Calculated properties

1. reaction Ru(EtCp)2(g) + 19 H2(g) → Ru(s) + 14 CH4(g): RPBE//rev-vdW-DF2 (remark: this method missed its lab check, putting depositions too far uphill) electronic reaction energy -15.99 eV, reaction free energy with each gas at 1 bar (200 °C) -10.72 eV, reaction free energy with each gas at 1 bar (300 °C) -10.19 eV, reaction free energy with each gas at 1 bar (400 °C) -9.59 eV
2. reaction 2 MoOF4(g) + 3 H2(g) → Mo(s) + MoO2F2(g) + 6 HF(g): rev-vdW-DF2 (remark: this method missed its lab check, putting depositions too far uphill) electronic reaction energy 2.08 eV, reaction free energy with each gas at 1 bar (200 °C) 0.91 eV, reaction free energy with each gas at 1 bar (300 °C) 0.60 eV, reaction free energy with each gas at 1 bar (400 °C) 0.28 eV
3. reaction RhCp(CO)2(g) + 23/6 O3(g) → Rh(s) + 2/3 CpH(g) + 5/3 CO2(g) + 2 CO(g) + 23/6 O2(g) + 1/2 H2O(g): rev-vdW-DF2 (remark: this method missed its lab check, putting depositions too far uphill) electronic reaction energy -11.68 eV, reaction free energy with each gas at 1 bar (200 °C) -14.31 eV, reaction free energy with each gas at 1 bar (300 °C) -14.85 eV, reaction free energy with each gas at 1 bar (400 °C) -15.38 eV